The (110) surface of ScZrN2 in P4/mmm (11.3 Å film) was studied in r2SCAN, where its average nearest-neighbor distance ⟨d_NN⟩ equals 2.211 Å, its film thickness t from the outermost nuclear positions equals 9.103 Å and its shortest interatomic distance d_min equals 2.125 Å.
Within LAK, Rh2PdAl3 in P4/mmm is found to have a DOS within ~0.4 eV of E_F of 0.312 states/eV per atom.
Within MACE-MPA-0 (machine-learned potential), inverse Heusler Mn2FeAl in F-43m is found to have a cell volume per atom of 12 Å³ per atom.
A neutral Sb vacancy in AgCu2SbTe4 in I-42m (40-atom cell) was studied in LDA, where its DOS within ~0.4 eV of E_F equals 0.518 states/eV per atom.
Within PBEsol, a neutral Li interstitial in FrCu3S2 in P-3m1 (36-atom cell) (remark: doubtful: the moment doesn't fit the electron count, so bands are partly filled on this k-mesh) is found to have a total spin magnetic moment of the cell of 0.634 Bohr magnetons and a largest atomic spin magnetic moment of 0.010 Bohr magnetons.
Within r2SCAN, trigonal Zr3Cu4Ge2 in P31m is found to have a DOS within ~0.4 eV of E_F of 0.355 states/eV per atom.
Neutral hydrogen at an interstitial site in cubic HfFeCo4 in F-43m (24-atom cell) was studied in LDA, where its DOS within ~0.4 eV of E_F equals 1.320 states/eV per atom, its spin polarization around the Fermi energy equals -55.78 %, its total spin magnetic moment of the cell equals 27.82 Bohr magnetons and its largest atomic spin magnetic moment equals 2.668 Bohr magnetons.
Within HSE03, the tetragonal Nb5Mo4Al(110) surface in P4/mmm (6.9 Å film) is found to have a work function of 4.7 eV.
Within r2SCAN+SOC, a neutral missing lanthanum atom in cubic La3ScO in Pm-3m (35-atom cell, from the pure elements) (remark: doubtful: it includes the strain energy of another functional's geometry) is found to have a defect formation enthalpy ΔH_f of 2.3 eV.
A neutral Al-on-Mn antisite in Mn2Cr3AlS8 in R-3m (28-atom cell) was studied in r2SCAN+rVV10, where its total spin magnetic moment of the cell equals 3.995 Bohr magnetons and its largest atomic spin magnetic moment equals 4.270 Bohr magnetons.
Within TM, a neutral P vacancy (site 4 of 5) in SbP5 in Cm (60-atom cell, Sb-rich) (remark: doubtful: it includes the strain energy of another functional's geometry) is found to have a defect formation enthalpy ΔH_f of 1.5 eV.
trigonal Ba3FeSn2O9 in P-3m1 was studied in r2SCAN, where its DOS within ~0.4 eV of E_F equals 0.103 states/eV per atom, its spin polarization around the Fermi energy equals 90.41 % and its largest atomic spin magnetic moment equals 3.461 Bohr magnetons.